Calculated properties

At the DFT-HSE06 level, a Ga dangling bond (backed by three N) with Zn in place of the Ga near the interface of Al2SiO5 on GaN(0001) (Ga-face GaN(0001)/Al2SiO5, interface no. 1, 0.8 Å on the GaN side) (remark: one site in one model; a hybrid's energy for a metal is a doubtful reference; not checked against measurements) shows a passivation reaction energy (negative if exothermic) exchanging atoms with hcp Zn and α-Ga (Fermi level at mid-gap of GaN) of 0.54 eV.